1. ordered AgAlSe0.5S1.5 [C2, #5], (001) face: r2SCAN+rVV10 (remark: from the mean of two faces 0.4 eV apart) semilocal electron affinity 3.89 eV, semilocal ionisation energy 6.19 eV
2. Y3AlO6 [Cmc21, #36]: hybrid DFT (HSE06) theoretical least direct gap 6.22 eV, theoretical band gap with spin-orbit coupling 6.07 eV
3. BaRh2P2 [I4/mmm, #139], (103) face: DFT (r2SCAN) surface energy 0.80 J/m²
4. Zr6Si2O15 [Cm], (101) surface: DFT (r2SCAN) (remark: may be polar) surface energy 1.37 J/m²